Simulation summary

With r2SCAN meta-GGA, we obtain for the (100) surface of orthorhombic Ir1 Sc3 Zn2 (Cmmm) an electron work function of 3.7 eV.
With DFT (PBEsol), we obtain for the (10-11) surface of trigonal Bi2 La1 Mg2 (P-3m1) an electron work function of 3.5 eV.